When ZrTi4Co5 in P4/mmm is calculated with r²SCAN, the intraband plasma frequency is 3.86 eV, the RMS Fermi velocity is 3.76 ×10⁵ m/s, the interconnect figure of merit ρλ is 13.5 ×10⁻¹⁶ Ω m², the lowest plasma frequency ωp is 2.74 eV, the maximum plasma frequency is 4.31 eV and the ρ0λ along the best axis is 11.0 ×10⁻¹⁶ Ω m².
When ScNi4Bi in F-43m is calculated with r²SCAN, the intraband plasma frequency is 2.33 eV, the RMS Fermi velocity is 1.67 ×10⁵ m/s, the interconnect figure of merit ρλ is 17.2 ×10⁻¹⁶ Ω m² and the spin polarization of the current is -27 %.
We ran r²SCAN on Sr5Zn4In in P4/mmm and found that its intraband plasma frequency is 4.59 eV, its RMS Fermi velocity is 6.07 ×10⁵ m/s, its interconnect figure of merit ρλ is 16.0 ×10⁻¹⁶ Ω m², its lowest plasma frequency ωp is 4.17 eV, its maximum plasma frequency is 4.79 eV and its ρ0λ along the best axis is 14.0 ×10⁻¹⁶ Ω m².
We ran r²SCAN on Ca4ZrPd5 in P4/mmm and found that its intraband plasma frequency is 3.81 eV, its RMS Fermi velocity is 5.21 ×10⁵ m/s, its interconnect figure of merit ρλ is 19.2 ×10⁻¹⁶ Ω m², its lowest plasma frequency ωp is 2.37 eV, its maximum plasma frequency is 4.35 eV and its ρ0λ along the best axis is 15.3 ×10⁻¹⁶ Ω m².